First-principles data

* CdMgSe2 (P3m1): PBEsol density 4.506 g/cm³, mean distance to the nearest neighbour 2.591 Å, lattice constant a 4.263 Å, lattice constant c 6.901 Å, mean distance from the Mg site to its 4 nearest neighbours 2.580 Å
* ordered Ge0.25Si0.75 (P2/m, no. 10): r²SCAN density 3.147 g/cm³, mean distance to the nearest neighbour 2.364 Å, lattice constant a 5.491 Å, lattice constant b 3.884 Å, lattice constant c 7.764 Å, β of the conventional cell 90.02 °
* ordered Hg0.2Mg0.8S (R3m, no. 160): PBEsol density 3.292 g/cm³, mean distance to the nearest neighbour 2.456 Å, lattice constant a 4.044 Å, lattice constant c 48.95 Å, mean distance from the Mg site to its 4 nearest neighbours 2.453 Å
* cubic perovskite KMgF3: PBEsol density 3.143 g/cm³, mean distance to the nearest neighbour 2.161 Å, lattice constant a 3.992 Å, mean distance from the Mg site to its 6 nearest neighbours 1.996 Å [observed: density = 3.15 g/cm³ (perovskite), a = 3.986 Å (cubic perovskite)]
* Zn2Hg2S3Se (R3m, no. 160): PBE density 6.055 g/cm³, mean distance to the nearest neighbour 2.429 Å, lattice constant a 4.085 Å, lattice constant c 40.26 Å, mean distance from the Zn site to its 4 nearest neighbours 2.441 Å
* La4AgGaO8 (C2/m, no. 12): PBEsol density 7.004 g/cm³, mean distance to the nearest neighbour 2.129 Å, lattice constant a 12.39 Å, lattice constant b 5.473 Å, lattice constant c 6.028 Å, β of the conventional cell 92.51 °
* CsCl-type MgSc, uniaxial strain ∥ [110]: -1.6%: r²SCAN density 2.489 g/cm³, mean distance to the nearest neighbour 3.097 Å, shortest distance from Sc to its first shell of neighbours 3.097 Å, longest distance from Sc to its first shell of neighbours 3.119 Å, mean transverse strain 0.444 %
* cuprite Cu2O, under biaxial strain of +3% in the (001) plane: PBE density 5.906 g/cm³, mean distance to the nearest neighbour 1.872 Å, shortest distance from Cu to its first shell of neighbours 1.872 Å, longest distance from Cu to its first shell of neighbours 1.872 Å, strain normal to the (001) plane -5.175 % [observed: unstrained Cu2O (cubic, Pn-3m): density = 6 g/cm³ (298 K)]
* SnMoTeO8 (P3m1, no. 156): PBE+D3(BJ) density 4.332 g/cm³, mean distance to the nearest neighbour 1.813 Å, lattice constant a 5.795 Å, lattice constant c 6.197 Å, mean distance from the Sn site to its 6 nearest neighbours 2.042 Å
* matlockite-type SrFCl (P4/nmm, no. 129): PBE density 3.844 g/cm³, mean distance to the nearest neighbour 2.722 Å, lattice constant a 4.171 Å, lattice constant c 7.056 Å, mean distance from the Sr site to its 4 nearest neighbours 2.521 Å [observed: a = 4.11 Å (E0_1 type)]
* CuMnV2Te7 (C2): PBEsol density 6.200 g/cm³, mean distance to the nearest neighbour 2.589 Å, lattice constant a 7.213 Å, lattice constant b 11.86 Å, lattice constant c 7.090 Å, β of the conventional cell 100.3 °
* ordered MoS1.75Se0.25 (R3m, no. 160): PBE density 5.047 g/cm³, mean distance to the nearest neighbour 2.423 Å, lattice constant a 6.896 Å, lattice constant c 16.47 Å, mean distance from the Mo site to its 6 nearest neighbours 2.459 Å
* In2Al2NAs3 (R3m, no. 160): LDA density 5.005 g/cm³, mean distance to the nearest neighbour 2.337 Å, lattice constant a 3.926 Å, lattice constant c 38.95 Å, mean distance from the N site to its 4 nearest neighbours 2.282 Å
* Mg3Co5O8 (P3m1, no. 156): PBEsol (remark: not the ground state) density 4.517 g/cm³, mean distance to the nearest neighbour 1.939 Å, lattice constant a 3.211 Å, lattice constant c 20.41 Å, mean distance from the Co site to its 4 nearest neighbours 1.948 Å
* CdHgCu4Si2Se8 (Pm, no. 6): PBEsol density 5.904 g/cm³, mean distance to the nearest neighbour 2.369 Å, lattice constant a 6.534 Å, lattice constant b 7.987 Å, lattice constant c 6.765 Å, β of the conventional cell 90.05 °
* La2TiFeO6 (R-3, no. 148): PBEsol density 6.613 g/cm³, mean distance to the nearest neighbour 2.052 Å, lattice constant a 5.599 Å, lattice constant c 13.25 Å, mean distance from the Ti site to its 6 nearest neighbours 1.957 Å
* Ba2LaAsO6 (Fm-3m, no. 225): PBEsol density 6.572 g/cm³, mean distance to the nearest neighbour 2.135 Å, lattice constant a 8.391 Å, mean distance from the As site to its 6 nearest neighbours 1.868 Å
* BaSrHf2O6 (R3m): LDA density 8.185 g/cm³, lattice constant a 5.792 Å, lattice constant c 14.20 Å, mean distance from the Hf site to its 6 nearest neighbours 2.049 Å
* ZnGe2SiO5 (P3m1, no. 156): rev-vdW-DF2 density 4.521 g/cm³, mean distance to the nearest neighbour 1.924 Å, lattice constant a 2.948 Å, lattice constant c 15.56 Å, mean distance from the Si site to its 6 nearest neighbours 1.899 Å
* HfZr2SnO8 (Amm2): PBEsol density 7.556 g/cm³, mean distance to the nearest neighbour 2.046 Å, lattice constant a 3.557 Å, lattice constant b 7.177 Å, lattice constant c 10.46 Å, mean distance from the Sn site to its 4 nearest neighbours 2.047 Å
* Sn2SbTaO6 (Pmm2, no. 25): PBEsol density 7.054 g/cm³, mean distance to the nearest neighbour 2.034 Å, lattice constant a 3.981 Å, lattice constant b 5.651 Å, lattice constant c 6.657 Å, mean distance from the Ta site to its 4 nearest neighbours 1.930 Å
* ordered Cd0.25Mg0.75Te (Cm, no. 8): PBEsol density 4.296 g/cm³, mean distance to the nearest neighbour 2.790 Å, lattice constant a 16.86 Å, lattice constant b 4.572 Å, lattice constant c 7.900 Å, β of the conventional cell 117.9 °
* GeTi2SnO6 (Fm-3m, no. 225): PBEsol density 5.498 g/cm³, mean distance to the nearest neighbour 2.094 Å, lattice constant a 7.735 Å, mean distance from the Ge site to its 12 nearest neighbours 2.735 Å
* NaBi3 (Pm-3m, no. 221): PBEsol density 9.256 g/cm³, mean distance to the nearest neighbour 3.454 Å, lattice constant a 4.885 Å, mean distance from the Bi site to its 12 nearest neighbours 3.454 Å
* CdS (P-6m2, no. 187): PBE+D3(BJ) density 5.838 g/cm³, mean distance to the nearest neighbour 2.747 Å, lattice constant a 3.726 Å, lattice constant c 3.418 Å, shortest distance from Cd to another atom 2.747 Å [observed: CdS (greenockite, P63mc): density = 4.819 g/cm³]
* LaFe2Ge2 (I4/mmm, no. 139): PBE density 7.559 g/cm³, mean distance to the nearest neighbour 2.530 Å, lattice constant a 4.141 Å, lattice constant c 10.14 Å, mean distance from the Fe site to its 4 nearest neighbours 2.348 Å [observed: a = 4.11, c = 10.581 Å (CeAl2Ga2 type)]
* TiC (P63mc): PBEsol density 4.315 g/cm³, mean distance to the nearest neighbour 2.023 Å, lattice constant a 3.528 Å, lattice constant c 8.549 Å, mean distance from the Ti site to its 4 nearest neighbours 2.066 Å [observed: TiC (Fm-3m): density = 4.92 g/cm³ (298 K)]
* Sr2RuPbO6 (I4/m, no. 87): PBEsol density 6.988 g/cm³, mean distance to the nearest neighbour 2.106 Å, lattice constant a 5.697 Å, lattice constant c 8.487 Å, mean distance from the Pb site to its 6 nearest neighbours 2.261 Å
* half-Heusler YAuSn: PBEsol density 9.194 g/cm³, mean distance to the nearest neighbour 2.874 Å, lattice constant a 6.637 Å, mean distance from the Y site to its 4 nearest neighbours 2.874 Å
* L1₁-ordered PtCu: PBE density 15.33 g/cm³, mean distance to the nearest neighbour 2.671 Å, lattice constant a 2.742 Å, lattice constant c 12.91 Å, shortest distance from Pt to another atom 2.671 Å [observed: a = 2.7, c = 12.9 Å (L1_1 (rhombohedral, ordered)); PtCu (rhombohedral mineral, R-3m): density = 15.63 g/cm³ (calculated from X-ray cell)]
* TaSTe (F-43m, no. 216): PBEsol density 7.953 g/cm³, mean distance to the nearest neighbour 2.568 Å, lattice constant a 10.44 Å, mean distance from the Ta site to its 3 nearest neighbours 2.412 Å
* NaGaTe2 (I-42d, no. 122): PBEsol density 4.365 g/cm³, mean distance to the nearest neighbour 2.737 Å, lattice constant a 7.176 Å, lattice constant c 10.28 Å, mean distance from the Na site to its 4 nearest neighbours 3.107 Å